Compound; Symmetry; System; Theory; Result
MgYPd5P2; P4/mmm, #123; substitutional Ni on the Pd site (14-fold site), 1 of 20 replaced; DFT (PBEsol); density of states within about 0.4 eV of the Fermi level 0.289 states/eV per atom
CoMoP2; P63/mmc, #194; -; rMS-RPBEl; density of states within about 0.4 eV of the Fermi level 0.394 states/eV per atom
TiTa5NiPt; Pmm2; -; AM05; "density of states within about 0.4 eV of the Fermi level 0.763 states/eV per atom; energy of mixing from TiTa5Pt2 and TiTa5Ni2 in the P-4m2 structure 2.122 meV/atom"
V4AuC2S; P-6m2, #187; neutral S-site vacancy, 32-atom supercell; DFT (r2SCAN); density of states within about 0.4 eV of the Fermi level 0.644 states/eV per atom
CrPdAs; P-62m, #189; substitutional P on the As site (next to 6 Cr and 3 Pd), with 16.7% phosphorus; OFR2; "density of states within about 0.4 eV of the Fermi level 0.370 states/eV per atom; spin polarisation near the Fermi level 11.71 %; net spin moment of the cell 18.31 μB; largest spin moment on one atom 3.025 μB"
Pd5Zn6; C2/m, #12; substitutional Ag on the Pd site (site 3 of 3), 1 of 15 replaced; hybrid DFT (HSE06); density of states within about 0.4 eV of the Fermi level 0.254 states/eV per atom
dhcp aluminium; P63/mmc, #194; -; WC; density of states within about 0.4 eV of the Fermi level 0.388 states/eV per atom
CrPt2Au; P4/mmm, #123; substitutional Cu on the Pt site, 1 of 16 replaced; DFT (PBEsol); "density of states within about 0.4 eV of the Fermi level 0.809 states/eV per atom; spin polarisation near the Fermi level 77.82 %; net spin moment of the cell 26.26 μB; largest spin moment on one atom 3.061 μB"
Sc2Pd2Sn; P4/mbm, #127; -; LAK; density of states within about 0.4 eV of the Fermi level 0.459 states/eV per atom
HfTiVTa2C5; Pm, #6; -; DFT (PBEsol); "density of states within about 0.4 eV of the Fermi level 0.326 states/eV per atom; energy of mixing from Ti2VTa2C5 and Hf2VTa2C5 in the R3m structure 12.47 meV/atom"
SrLaTi2O6; Pmn21, #31; neutral La antisite on the Sr site, 40-atom supercell; r2SCAN+SOC; density of states within about 0.4 eV of the Fermi level 0.334 states/eV per atom
Hf3Si2; P4/mbm; Co substituting for Si, 1 in 12; HSE03; density of states within about 0.4 eV of the Fermi level 0.583 states/eV per atom